Within r2SCAN meta-GGA, an O atom (bonded to 3 Ga; 3.66 Å from the defect) at an O vacancy (charge +2; the missing O was bonded to 1 In and 2 Ga; nearest metals Ga at 2.1 Å, In at 2.3 Å, Ga at 3.1 Å, Ga at 3.5 Å and In at 3.6 Å) in amorphous In-Ga-O with In:Ga = 1:5 (remark: not checked against measurements; a learned potential made the glass; without the cell's charged background, about 0.2 eV higher per unit of positive charge; with the core hole its sign may differ) is found to have an initial-state chemical shift of the O 1s binding energy from its mean in the defect-free film of 0.04 eV and an initial-state contribution to the O 1s binding energy shift, referenced to the same atom with no defect present of 0.39 eV.

Within r2SCAN meta-GGA, an O atom (bonded to 4 In; 2.29 Å from the defect) at an O vacancy holding two H (charge +2; as one H on metal and a hydroxyl; the missing O was bonded to 3 In and 1 Ga; nearest metals In at 2.1 Å, Ga at 2.2 Å, In at 2.2 Å, In at 2.5 Å and In at 3.4 Å) in amorphous In-Ga-O with In:Ga = 3:1 (remark: not checked against measurements; a learned potential made the glass; without the cell's charged background, about 0.2 eV higher per unit of positive charge; with the core hole its sign may differ) is found to have an initial-state chemical shift of the O 1s binding energy from its mean in the defect-free film of 0.34 eV and an initial-state contribution to the O 1s binding energy shift, referenced to the same atom with no defect present of 0.21 eV.

An O atom (bonded to 3 In and 1 Zn; 2.80 Å from the defect) at an O vacancy with two H 4.1 and 4.2 Å away (charge 0; as two H on metals; the missing O was bonded to 4 In; the metals nearest to the vacant site are In at 2.3 Å, In at 2.6 Å, In at 2.6 Å, In at 2.8 Å and Zn at 3.0 Å) in amorphous In-Zn-O with In:Zn = 1:2 was studied in r2SCAN meta-GGA (remark: not checked against measurements; a learned potential made the glass; with the core hole its sign may differ), where its initial-state chemical shift of the O 1s binding energy from its mean in the defect-free film equals 0.14 eV and its initial-state contribution to the O 1s binding energy shift, referenced to the same atom with no defect present equals 0.14 eV.

An O atom (bonded to 3 Ga; 3.94 Å from the defect) at an O vacancy (charge +2; the missing O was bonded to 3 Ga; nearest metals Ga at 2.0 Å, Ga at 2.1 Å, Ga at 2.7 Å, Ga at 2.7 Å and Zn at 3.2 Å) in amorphous Ga-Zn-O with Ga:Zn = 5:1 was studied in r2SCAN meta-GGA (remark: not checked against measurements; a learned potential made the glass; without the cell's charged background, about 0.2 eV higher per unit of positive charge; with the core hole its sign may differ), where its initial-state chemical shift of the O 1s binding energy from its mean in the defect-free film equals 1.19 eV and its initial-state contribution to the O 1s binding energy shift, referenced to the same atom with no defect present equals 0.45 eV.

An O atom (bonded to 1 In and 2 Ga; 3.39 Å from the defect) at interstitial H (charge +1; as a hydroxyl; nearest metals Ga at 2.4 Å, Ga at 2.6 Å, In at 2.7 Å, Ga at 2.8 Å and Ga at 3.0 Å) in non-crystalline In–Ga–Zn oxide with [In]:[Ga]:[Zn] = 2:3:1 was studied in r2SCAN meta-GGA (remark: not checked against measurements; a learned potential made the glass; without the cell's charged background, about 0.2 eV higher per unit of positive charge; with the core hole its sign may differ), where its initial-state chemical shift of the O 1s binding energy from its mean in the defect-free film equals 0.41 eV and its initial-state contribution to the O 1s binding energy shift, referenced to the same atom with no defect present equals -0.10 eV.